Calculated properties

We ran MACE-MPA-0 (machine-learned potential) on GeHf3O8 (Cmmm) and found that its volume is 12.0 Å³/atom.
We ran r2SCANh on ordered Hg0.5Zn0.5Se (R3m) (+2% biaxial strain parallel to (0001)) and found that its calculated band gap is 0.79 eV.
We ran MACE-MPA-0 (machine-learned potential) on Zn2ScAl3O8 (R-3m) (remark: without LO-TO splitting) and found that its top optical phonon is 683 cm-1.
We ran DFT (PBE) on ordered Sc0.5In0.5N (R-3m) (+1% biaxial strain parallel to (0001)) and found that its volume is 12.5 Å³/atom.
When Si2N2O (Cmc21) (-0.8% biaxial strain parallel to (001)) is calculated with HSE06 hybrid DFT, the calculated band gap is 6.65 eV.
We ran DFT (PBEsol) on VTaO4 (P-4m2) and found that its largest spin moment on one atom is 1.494 μB.
We ran DFT (PBE) on CrTa (Cmmm) (fixed GaTa cell) and found that its lowest optical phonon at the zone centre (negative if imaginary) is 147.8 cm⁻¹.
We ran DFT (PBEsol) on an ultrathin sheet of InTe and found that its calculated smallest direct gap is 1.673 eV.
We ran BLYP on Hf4CN3 (I4/mmm) (at 4 GPa) and found that its density of states within about 0.2 eV of the Fermi level is 0.251 states/eV per atom.
When BN (P-6m2) is calculated with non-SCC DFTB+LJ (tight binding), the density of states within about 0.2 eV of the Fermi level is 0.144 states/eV per atom.
We ran optB88-vdW on ZrTaSe4 (P-3m1) and found that its volume is 24.3 Å³/atom.
When TaWMo2C4 (P-6m2) is calculated with PET-OMat-S (machine-learned potential), the volume is 12.4 Å³/atom.
When grattarolaite (Fe3PO7) (+2.4% biaxial strain parallel to (0001)) is calculated with LDA+U (remark: not the ground state; doubtful), the mean electron mass is 2.77 m_e.
We ran optB88-vdW on CoPtNi2Si4 (Pm) ([001] axis strained by +2%, remaining dimensions unchanged) and found that its density of states within about 0.2 eV of the Fermi level is 0.292 states/eV per atom.
When CsCl-type RbBr (Pm-3m) (+2.25% uniaxial strain along [110], other dimensions held) is calculated with DFT (PBE) (remark: doubtful), the hole mass (harmonic mean over directions) is 1.322 m_e.
When SnS2 (Fd-3m) is calculated with PBE+D3(BJ), the volume is 23.1 Å³/atom.
When MgCdZnO3 (P3m1) is calculated with DFT-LDA, the mean electron mass is 0.20 m_e.
When PdSi (Pmmn) is calculated with DFT (PBEsol), the bulk modulus is 175 GPa.
We ran rev-vdW-DF2 on Ge2Sb2Te5 (Cm) and found that its volume is 32.2 Å³/atom.
When YAl2 (Fd-3m) is calculated with DFT (PBEsol) (remark: without LO-TO splitting), the top optical phonon is 389 cm-1.
In the lab, HfSiO4 (phase not stated) shows an electronic permittivity of 3.8. We ran DFT-LDA on HfSiO4 (I-4m2) and found that its lowest optical phonon at the zone centre (negative if imaginary) is 179.0 cm⁻¹, its mean electronic relative permittivity is 3.888, its long-wavelength refractive index (mean over directions) is 1.972 and its birefringence (extraordinary less ordinary index) is 0.038.
We ran DFT (PBE) on Zr2Fe3Ga (P63/mmc) and found that its net moment is 0.59 μB/atom.
We ran DFT (PBEsol) on cubic CsPbBr3 (remark: without LO-TO splitting) and found that its top optical phonon is 94 cm-1.
When beta-CaGe2 is calculated with PET-OMat-S (machine-learned potential), the shear modulus (Hill average) is 35.03 GPa, the Young's modulus (Hill average) is 84.75 GPa, the elastic constant C11 is 101.6 GPa, the elastic constant C12 is 26.15 GPa, the elastic constant C13 is 26.21 GPa and the elastic constant C33 is 80.26 GPa.